First-principles data

With DFT-PBEsol, we obtain for Co-segregated Ru(0001)/wz-AlN(000-1) coincidence interface, N-terminated (one solute atom per 0.76 nm², matched at 4:3 surface cells, rotated by 30°, AlN strained by 0.5% and 0.5%) (remark: not checked against measurements; an idealized interface, with no sites tried inside the AlN) a solute segregation energy to the lowest-energy site from a substitutional site in bulk Ru (negative if bound) of -0.22 eV. With PBEsol ΔSCF on r2SCAN+rVV10 geometries, we obtain for an F atom (bonded to Si of the surface) of reacted hexafluorobutadiene (split into C5H3F5 (with CH3 from the slab, with no bond to the surface) and F (on Si)) on SiO₂ (amorphous, Si-CH₃ coverage 4.1 nm⁻²) (coverage 0.69 per nm²) (remark: its lab check passed, but had no case like this; one small patch, and a learned potential made the glass; other products may be lower) a binding energy E_b of the fluorine 1s level with respect to the vacuum level of the surface without adsorbates (calibrated to one measured line) of 692.27 eV. With harmonic transition-state theory on RPBE//rev-vdW-DF2, we obtain for the reaction Rh(CO)4* → Rh(CO)3* + CO* on Rh(111) (remark: a ligand is bound by another atom than usual; no saddle, as the path falls straight to the products) a log10 k_fwd (s⁻¹) at 200 °C of 13.0, a log10 k_fwd (s⁻¹) at 300 °C of 13.1 and a log10 k_fwd (s⁻¹) at 400 °C of 13.0. Calculations on the gas-phase reaction ZrI4 + H2O → ZrI3(OH) + HI with ωB97M(2)//PBE0-D3(BJ) (remark: not checked against measurements; the barrier from the reactants' complex may be much higher) yield an enthalpy of activation at 298 K (one step, relative to separated reactants) of 29.9 kJ mol⁻¹. With LAK on r2SCAN geometries, we obtain for an O atom (bonded to 3 Ga at 1.87 to 1.93 Å) in a-InGaO (In:Ga = 1:2) (defect-free, quenched sample 2) (remark: such values missed their lab check; a learned potential made the glass) a ¹⁷O quadrupole coupling C_Q (eQV_zz/h) of 5.62 MHz. Calculations on an O atom (bonded to N and Si of the surface) of reacted atomic O (turned into H2NO (with NH2 from the slab, on Si)) on NH₂/NH-terminated β-Si₃N₄(0001) with 6.0 NH₂ nm⁻² and 6.0 NH nm⁻² (coverage 0.67 per nm²) with r2SCAN ΔSCF on r2SCAN+rVV10 geometries (remark: not checked against measurements; other products may be lower) yield a ΔBE(O 1s) vs. gas-phase H₂O (reference O bonded to 2 H) of -3.51 eV, an O 1s CLS in the initial-state approximation, relative to O bonded to 2 H in an isolated H₂O molecule of -0.44 eV and a screening term in ΔE_B(O 1s) relative to O bound to 2 H in H₂O(g) of -3.07 eV. With HSE06-D3(BJ)//r2SCAN+rVV10, we obtain for the reaction Mg* + 2 Cl* + 2 CH3CN(g) → Mg vacancy + MgCl2(CH3CN)2(g) at a top Mg atom (originally bonded to 5 Cl) on MgCl2(10-14) (1.56 nm² cell) (remark: not checked against measurements) a net reaction energy per atom removed of 1.57 eV. With HSE06 (relaxed in HSE06), we obtain for an interstitial H₂ in amorphous InGaZnO_x (In:Ga:Zn = 2:3:1) (remark: a learned potential made the glass; not checked against measurements) a SD of min. single-hop barrier over void-adjacent sites (H₂ → metal-bound H + OH, charge 0) of 0.25 eV and a standard deviation across sites next to voids of the minimum single-jump diffusion barrier of H₂ (q = 0) of 0.45 eV. Calculations on the gas-phase dissociation AsCl2(OtBu)⁺ → AsCl2⁺ + OtBu with ωB97M-V//ωB97X-D3(BJ) (remark: not checked against measurements; the ion is at best metastable) yield a reaction energy for dissociation at 0 K of 2.18 eV. With DFT-r2SCAN, we obtain for ZrO₂:Sr (Pca2₁, 3.12% cation-site substitution, 1.56% of O sites vacant for charge balance) ((001) film at +2% biaxial strain, one quasi-random Zr31SrO63 cell, single domain, axis 1 the long one and 3 along the polarization as counted from fluorite) (remark: not checked against measurements) an effective d33 of a film clamped by its substrate, along the film normal of -6.42 pm/V. Calculations on the reaction Hf(NMe2)4 → Hf(NMe2)3* + NMe2* (Hf(NMe2)4 = tetrakis(dimethylamido)hafnium) at a full inhibitor layer of butylphosphonic acid (bound by BuPO3H2 → PC4H10O3* + ½ H2; 5.4 per nm²) on Cu (111), bare (1.48 nm² cell) with rev-vdW-DF2//r2SCAN+rVV10 (remark: not checked against measurements; a surface atom is drawn up, over an unknown barrier; from a constrained structure, not a true saddle; its electronic state is in doubt) yield a saddle-point energy relative to the isolated reactants of 3.36 eV and an energy barrier with respect to the adsorbed state of 3.84 eV. With HSE06 on r2SCAN geometries, we obtain for a Zn atom (bonded to 4 O; 3.88 Å from the defect) (the lower in coupling of 2 such) at an O vacancy holding one H (charge -1; as H on metal; the missing O was bonded to 1 In and 3 Ga; nearest metals Ga at 2.0 Å, Ga at 2.2 Å, Ga at 2.5 Å, In at 2.5 Å and In at 2.9 Å) in amorphous InGaZnO₄ (remark: such values missed their lab check; a learned potential made the glass; metals trap two of the electrons, and in HSE06 such forms are almost never as stable as charge +1) a zinc-67 quadrupolar coupling C_Q of -11.1 MHz. Calculations on the reaction Si-H* + MoO2Cl2 → Si-(MoO2Cl2·H)* on Si(110):H with one Si–H bond per top-layer atom (1.25 nm² cell) with r2SCAN+rVV10 yield a H–Mo bond length of the newly formed bond in the product of 1.69 Å and an O–Si bond length of the newly formed bond in the product of 1.68 Å. With r2SCAN+rVV10, we obtain for monolayer NbOCl₂ in the NbOI₂ structure (at +2% strain along the metal-oxygen chain axis with the other axis held, uniform polarization reversal at fixed lattice) (remark: not checked against measurements) a switching barrier of 82.75 meV per 8-atom cell. Calculations on O-site Cl in amorphous In-Ga mixed oxide ([In]:[Ga] = 1:5) (at an O site originally bonded to Ga at 1.87 Å, Ga at 1.91 Å, Ga at 1.92 Å, Fermi level at the conduction band minimum, against ½Cl2 and ½O2) with DFT-r2SCAN (remark: a learned potential made the glass; not checked against measurements; one site in one model; in a larger cell the conduction band may take its electrons) yield an E_form, charge state -1 of 4.27 eV. Calculations on the (10-11) surface of SiC (P63mc) (4H polytype, 15.5 Å slab, relaxed in the 1×1 cell, cut between atomic planes 0.48 Å apart, with Si outermost on one side and C on the other, on the side cut with C outermost, for the Si atom 0.85 Å below the outermost atom) with DFT-r2SCAN (remark: may depend on the slab's thickness) yield a z − z_bulk (z along the outward surface normal) of -0.09 Å, an in-plane shift Δr_∥ from the bulk lattice site of 0.28 Å, a net Bader charge of 2.63 e, a closest Si-C contact of 1.811 Å and a local magnetic moment of 0.00 Bohr magnetons. With r2SCAN+rVV10, we obtain for Pca2₁ Hf₀.₅Zr₀.₅O₂ with La on 6.25% and P on 6.25% of the cation sites (stress-free, one quasi-random Hf14Zr14La2P2O64 cell) (remark: not checked against measurements; the polar phase is strongly distorted; a more distorted form of the stress-free polar phase is lower; uncertain, as one strain is very soft) a bulk modulus (Voigt–Reuss–Hill average) of 151 GPa and a shear modulus G (VRH) of 57 GPa. With detailed balance with unit sticking on rev-vdW-DF2, we obtain for CH3CCH adsorbed on Mo(321) (remark: this method missed its lab check on binding energies) a desorption rate constant at 200 °C, log10(k/s⁻¹) of -21.9, a desorption rate constant at 300 °C, log10(k/s⁻¹) of -15.0 and a desorption rate constant at 400 °C, log10(k/s⁻¹) of -10.2. With ωB97M-V/SMD//B3LYP-D4, we obtain for the first TS of Si-N bond scission by the HF₂⁻ ion in aqueous solution (Si(OH)₃-NHSiH₃ cluster model of silicon nitride) (3 further explicit waters, etchant at 1 mol/L, associative path; at this point: Si-F forms and H transfer) a WBI(Si–N_leaving) of 0.77, a q_IAO(central Si) of 1.86 e, an IAO charge on the leaving N of -1.19 e and a Wiberg bond order (WBO) of the forming silicon–fluorine bond of 0.20. Calculations on an O atom (of a hydroxyl; neighbours Ga at 1.88 Å (which has 4 O), Zn at 1.97 Å (4 O), Zn at 2.39 Å (5 O); H at 0.981 Å; 0.98 Å from the defect) at interstitial H (charge +1; as a hydroxyl; nearest metals Ga at 2.3 Å, Zn at 2.4 Å, Zn at 2.7 Å, Zn at 2.7 Å and Ga at 3.2 Å) in amorphous mixed oxide of indium, gallium and zinc in the atomic proportions 1:3:2 with DFT-r2SCAN (remark: such values missed their lab check; a learned potential made the glass; the sign means little, as η is near 1) yield a ¹⁷O quadrupole coupling C_Q (eQV_zz/h) of 5.46 MHz and an asymmetry parameter of the nuclear quadrupole interaction of 0.98. Calculations on gaseous As(NH2)3 (name: triaminoarsine) with ωB97M-V//ωB97X-D3(BJ) (remark: not checked against measurements) yield a vertical ionization potential of 8.86 eV and a first adiabatic ionization energy of 8.11 eV. Calculations on HfO₂ in the tetragonal P42/nmc structure with Al replacing 18.8% of the cations, charge-balanced by vacancies on 4.69% of the O sites (stress-free, one quasi-random Hf26Al6O61 cell) with r2SCAN+rVV10 (remark: the tetragonal cell is distorted, and is tetragonal only on average) yield a ρ of 9.311 g/cm^3 and an effective polar optical phonon frequency of 278 cm^-1. With harmonic transition-state theory on r2SCAN+rVV10//rev-vdW-DF2, we obtain for the reaction CHC* → CH* + C* on Ru(0001) precovered with 3.9 CN per nm² (1.02 nm² cell) (remark: the same calculation in rev-vdW-DF2 missed its lab check on clean surfaces' barriers) a log10 k_fwd (s⁻¹) at 200 °C of 1.8, a log10 k_fwd (s⁻¹) at 300 °C of 3.7, a log10 k_fwd (s⁻¹) at 400 °C of 5.1 and a log10 of the reverse rate coefficient in s⁻¹ per surface site at 300 °C, for unit coverages of the reacting species of 2.0. Calculations on the gas-phase ion-pair formation e⁻ + ZnCl(hfac) → ZnCl⁺ + hfac⁻ + e⁻ (hfac: hexafluoroacetylacetonato) with B2GP-PLYP-D3(BJ)//ωB97X-D3(BJ) (remark: not checked against measurements) yield a thermodynamic threshold energy at 0 K of 9.18 eV.